With r²SCAN ΔSCF, we obtain for a vanadium dopant on a Si site in alpha-quartz SiO₂ (charge +1, atom: O with 1 Si at 1.68 Å and 1 V at 1.70 Å, 1.7 Å from the defect) (remark: such values missed their lab check) a core-level O 1s binding-energy shift (relative to the perfect crystal) of 0.99 eV, an initial-state part of the O 1s shift (relative to the perfect crystal) of 2.26 eV and a final-state (screening) part of the O 1s shift (relative to the perfect crystal) of -1.27 eV.